{"formula": "Ti at the Σ11 (113)[1-10] symmetric tilt grain boundary in fcc Cu", "case": "one solute atom per 0.85 nm²", "xc": "DFT (r2SCAN)", "remark": "not checked against measurements", "FS segregation energy with the solute in its most stable site on either fracture surface, substitutional site in bulk Cu as zero (negative = bound) [eV]": -0.21}
{"formula": "interfacial P in the Cu(111)/Ta-TaN(0001) coincidence interface (Ta-terminated TaN, WC structure type)", "case": "areal solute density 1/0.66 nm⁻², commensurate 4:3 surface cells, θ = 30°, ε(TaN) = -0.6%, -0.6%", "xc": "DFT (r2SCAN)", "remark": "not checked against measurements; an idealized interface, with no sites tried inside the TaN; the host has moments that may be an artifact; the conductor would break within itself first", "surface segregation energy, substitutional solute in bulk Cu to the Cu fracture surface, negative if bound [eV]": -1.02}